First-principles data

[RPA@r2SCAN] Ta3In (P4/mmm): E_f = 0.0 eV per atom
[optPBE-vdW] Hf2N (No. 141): E_f = -1.3 eV per atom
[HSE06] Cs2Rb2Au2HCl (P2/m): E_f = -0.7 eV per atom
[MS-B86bl] GeHf2Nb (No. 123): E_f = -0.4 eV per atom
[vdW-DF-cx] C3CaMg (No. 31) (remark: doubtful: it includes the strain energy of another functional's geometry): E_f = 0.1 eV per atom
[HSE06] Sc4ZrTiIn6 (I4/mmm): E_f = -0.5 eV per atom
[WC] Hg4Se3Te (No. 160) (remark: doubtful: it includes the strain energy of another functional's geometry): E_f = -0.2 eV per atom
[PBEsol] MgCa3O4 (Cmmm): E_f = -2.9 eV per atom
[rMS-RPBEl] GeInLa2 (No. 225): E_f = -0.6 eV per atom
[MS-B86bl] CaY2Pt2Au (I4mm): E_f = -1.0 eV per atom
[r2SCAN+SOC] AgCu3MgSn (No. 160): E_f = 0.0 eV per atom
[r2SCAN] Mg2GeSiSb4 (I-4): E_f = -0.1 eV per atom
[HSE06] CuNb2Sb3 (No. 115): E_f = -0.3 eV per atom
[r2SCAN-L] Ga3MoSc2 (No. 166): E_f = -0.5 eV per atom
[HSE06] Ag4Ga2ScZr (No. 187) (remark: doubtful: it includes the strain energy of another functional's geometry): E_f = -0.2 eV per atom
[HSE06+D3(BJ)] HfSn2S3Se3 (R3): E_f = -0.9 eV per atom
[SevenNet-0 (machine-learned potential)] AuTaZn4 (No. 191): E_f = -0.1 eV per atom
[r2SCAN] Ti3Ru2CoAl3 (P-62m): E_f = -0.6 eV per atom
[HSE06] BiHg4P2Rb (No. 166): E_f = -0.1 eV per atom
[LDA] Bi2CaLi2Sr (No. 164) (remark: doubtful: it includes the strain energy of another functional's geometry): E_f = -0.9 eV per atom
[r2SCAN+SOC] BiHfZr (No. 139): E_f = -0.2 eV per atom
[PBEsol] CsNaZnO2 (C2/c): E_f = -1.4 eV per atom
[HSE06] NbWMo4 (Cmm2): E_f = 0.0 eV per atom
[MS-PBEl] Ir3LaPt2 (No. 191): E_f = -0.5 eV per atom
[PET-OMAD-S (machine-learned potential)] Ba4BrSbSe2 (No. 139): E_f = -1.8 eV per atom
[PBEsol] CdMgS2 (No. 166): E_f = -0.8 eV per atom
[SevenNet-l3i5 (machine-learned potential)] AlPd2Sr (No. 194): E_f = -0.8 eV per atom
[MACE-MPA-0 (machine-learned potential)] alpha-PbO2-type GeO2 (No. 60): E_f = -1.7 eV per atom; vs expt.: GeO2 (phase not stated): formation enthalpy = -538 kJ/mol (298 K)
[PET-OMAD-S (machine-learned potential)] In3SSe (No. 10): E_f = -0.4 eV per atom
[vdW-DF3-opt2] WRh3 (Pm-3m): E_f = -0.2 eV per atom
[r2SCAN+rVV10] Cd4O3S (No. 215) (remark: doubtful: it includes the strain energy of another functional's geometry): E_f = -1.0 eV per atom
[LDA] La2O6SrZr (No. 148) (remark: doubtful: it includes the strain energy of another functional's geometry): E_f = -3.6 eV per atom